First-principles data

(100)-oriented half-Heusler MnNiAs surface by r²SCAN => surface energy 1.42 J/m2